## α-cristobalite SiO$_2$(101) surface with 4.9 single silanol groups/nm², reaction O-Zr(MeCp)2(OMe)* + H2O → O-Zr(MeCp)2(OH)* + MeOH (co-reactant's ligand exchange; following O-H* + Zr(MeCp)2Me(OMe) → O-Zr(MeCp)2(OMe)* + CH4; the grafted Zr is bonded to one O of the surface), periodic cell with a 1.63 nm² cross section
transition-state theory on rev-vdW-DF2//r2SCAN+rVV10 results
remark: r2SCAN+rVV10 missed its lab check on barriers; a higher saddle may lie on the way
base-10 logarithm of the forward reaction rate (s⁻¹ per vacant site) for the gaseous reactant at 1 Torr and 100 °C: -2.3
base-10 logarithm of the forward reaction rate (s⁻¹ per vacant site) for the gaseous reactant at 1 Torr and 200 °C: -1.5
base-10 logarithm of the forward reaction rate (s⁻¹ per vacant site) for the gaseous reactant at 1 Torr and 300 °C: -0.9
base-10 logarithm of the forward reaction rate (s⁻¹ per vacant site) for the gaseous reactant at 1 Torr and 400 °C: -0.5
log10 of the rate constant (s⁻¹) for reaction from the adsorbed state at 100 °C: 2.4
log10 of the rate constant (s⁻¹) for reaction from the adsorbed state at 200 °C: 4.4